Simulation summary

- polar orthorhombic (Pca21) Hf0.5Zr0.5O2 with Ge on 9.38% of the cation sites, stress-free, one quasi-random Zr15Hf14Ge3O64 cell, single domain, axis 1 the long one and 3 along the polarization as counted from fluorite: r2SCAN+rVV10 (remark: not checked against measurements) elastic constant C44 78 GPa, elastic constant C55 51 GPa, elastic constant C66 101 GPa
- cerium-doped HfO2 in the polar Pca2_1 phase, Ce on 3.12% of cation sites, mechanically free, single Hf31CeO64 SQS, monodomain, long axis as 1, polarization as 3, sign of P taken from the fluorite reference: r2SCAN meta-GGA (remark: not checked against measurements) elastic constant C44 96 GPa, elastic constant C55 91 GPa, elastic constant C66 133 GPa